First-principles data

r2SCAN shifted to the HSE06 gap predicts that monoclinic CaLaAl3O7 (P21) has a refractive index extrapolated to infinite wavelength of 1.73, an electronic dielectric constant of 2.99, a refractive index at 589 nm of 1.75, an optical anisotropy Δn in the long-wavelength limit of 0.010, a birefringence value (Δn) at λ = 589 nm of 0.012 and a constringence of 53.